First-principles data

formula; symmetry; theory; remark; formation energy per atom [eV per atom]
La₂Al₂SeS₃; Pm, monoclinic; vdW-DF-C09; doubtful: it includes the strain energy of another functional's geometry; -1.60
YPd₂Al; P6₃/mmc, hexagonal; PET-OMat-S (machine-learned potential); -; -0.95
Bi3SbSe2Te4; Pm; rVV10; -; -0.27
MnNiSi₄; P4/mmm, tetragonal; MACE-MPA-0 (machine-learned potential); -; -0.28
ZrAgGa; Amm2, orthorhombic; r²SCAN+SOC; -; -0.37
MgZnCdSSe₂; Cc, monoclinic; GGA-PBEsol; -; -0.87
Ra₂LaRuO₆; Fm-3m, cubic; r²SCAN; not the ground state; -2.60
RbNa2H2F; I4/mmm; TM; -; -1.00
Sc₄O₄I₃Br; Cm, monoclinic; r²SCAN+D3(BJ); -; -3.02
Sr3CaCl4Br4; Cm; BLYP; doubtful: it includes the strain energy of another functional's geometry; -2.41
CaHN; Pnma; GGA-PBEsol; -; -0.88
In₂Al₂SbAs₃; Cm, monoclinic; rev-vdW-DF2; -; -0.26
lithium hexafluorotitanate; P-31m, trigonal; SevenNet-0 (machine-learned potential); -; -3.21
InAl₂P₂As; I-4m2, tetragonal; r²SCAN; -; -0.57
MgZrN₂; I4₁/amd, tetragonal; r²SCAN; -; -1.61
LiIrTe₂; P-3m1, trigonal; GGA-PBEsol; -; -0.51